β-Si3N4(0001) with 6.0 NH2 and 6.0 NH per nm², then modified (NH2 replaced by Cl: 0.7 per nm²), recoil ejection of SiCl from the surface, kick along the outward normal to the group SiCl as a whole, which has 3 Si-N bonds to the surface and whose Si lies 2.30 Å below the highest atom, 1.50 nm² cell at 0 K; r²SCAN; mean length of its Si-N bonds to the surface (before the kick) 1.71 Å; Si-Cl bond length within the group (before the kick) 2.10 Å; total Bader charge of the group (before the kick) 2.24 e; Bader charge of the kicked Si (before the kick) 3.03 e; mean Bader charge of the N bonded to it (before the kick) -2.20 e